Compound & Symmetry & Theory & Result \\
\hline
AsSb$_2$Ta$_5$ & #140 & r2SCAN, intrinsic part, bands filled at 300 K & intrinsic spin Hall conductivity calculated with r²SCAN -450 ħ/e S/cm; r2SCAN spin Hall conductivity with spin polarization parallel to the spin current 327 ħ/e S/cm \\
Po$_2$TaTe$_3$ & #63 & r2SCAN, intrinsic part, bands filled at 300 K & intrinsic spin Hall conductivity calculated with r²SCAN 187 ħ/e S/cm; r2SCAN spin Hall conductivity with spin polarization parallel to the spin current 463 ħ/e S/cm \\
Mo$_5$N$_8$Ta$_6$W & #25 & r2SCAN, intrinsic part, bands filled at 300 K & intrinsic spin Hall conductivity calculated with r²SCAN -273 ħ/e S/cm; r2SCAN spin Hall conductivity with spin polarization parallel to the spin current 523 ħ/e S/cm \\
Ta3Mo3N4 & Cm & r2SCAN, intrinsic part, bands filled at 300 K & intrinsic spin Hall conductivity calculated with r²SCAN -42 ħ/e S/cm; r2SCAN spin Hall conductivity with spin polarization parallel to the spin current 145 ħ/e S/cm \\
Nb$_3$O$_7$Pt$_2$ & #51 & r2SCAN, intrinsic part, bands filled at 300 K & intrinsic spin Hall conductivity calculated with r²SCAN 128 ħ/e S/cm; r2SCAN spin Hall conductivity with spin polarization parallel to the spin current 198 ħ/e S/cm \\
GeIrPd & #62 & r2SCAN, intrinsic part, bands filled at 300 K & intrinsic spin Hall conductivity calculated with r²SCAN 320 ħ/e S/cm \\
CN$_3$Ta$_4$ & #164 & r2SCAN, intrinsic part, bands filled at 300 K & intrinsic spin Hall conductivity calculated with r²SCAN -246 ħ/e S/cm; r2SCAN spin Hall conductivity with spin polarization parallel to the spin current 349 ħ/e S/cm \\
η-Hf$_3$N$_2$ & #166 & r2SCAN, intrinsic part, bands filled at 300 K & intrinsic spin Hall conductivity calculated with r²SCAN -365 ħ/e S/cm; r2SCAN spin Hall conductivity with spin polarization parallel to the spin current 120 ħ/e S/cm \\
MgBi2 & Pnnm & r2SCAN, intrinsic part, bands filled at 300 K & intrinsic spin Hall conductivity calculated with r²SCAN 442 ħ/e S/cm; r2SCAN spin Hall conductivity with spin polarization parallel to the spin current 374 ħ/e S/cm \\
AuSnTe & #198 & r2SCAN, intrinsic part, bands filled at 300 K & intrinsic spin Hall conductivity calculated with r²SCAN 119 ħ/e S/cm; r2SCAN spin Hall conductivity with spin polarization parallel to the spin current 118 ħ/e S/cm \\
LiSnBi2Sb & R-3m & r2SCAN, intrinsic part, bands filled at 300 K & intrinsic spin Hall conductivity calculated with r²SCAN 313 ħ/e S/cm; r2SCAN spin Hall conductivity with spin polarization parallel to the spin current 126 ħ/e S/cm \\
Hf$_2$N$_2$Y & #166 & r2SCAN, intrinsic part, bands filled at 300 K & intrinsic spin Hall conductivity calculated with r²SCAN -440 ħ/e S/cm; r2SCAN spin Hall conductivity with spin polarization parallel to the spin current 22 ħ/e S/cm \\
Cu7Pd2Te12 & P-31m & r2SCAN, intrinsic part, bands filled at 300 K & intrinsic spin Hall conductivity calculated with r²SCAN 555 ħ/e S/cm; r2SCAN spin Hall conductivity with spin polarization parallel to the spin current 520 ħ/e S/cm \\
C$_4$HfTa$_3$ & #221 & r2SCAN, intrinsic part, bands filled at 300 K & intrinsic spin Hall conductivity calculated with r²SCAN -272 ħ/e S/cm; r2SCAN spin Hall conductivity with spin polarization parallel to the spin current 0 ħ/e S/cm \\
BaBi$_7$O & #164 & r2SCAN, intrinsic part, bands filled at 300 K & intrinsic spin Hall conductivity calculated with r²SCAN 514 ħ/e S/cm; r2SCAN spin Hall conductivity with spin polarization parallel to the spin current 266 ħ/e S/cm \\
C$_2$TiW & #194 & r2SCAN, intrinsic part, bands filled at 300 K & intrinsic spin Hall conductivity calculated with r²SCAN -15 ħ/e S/cm \\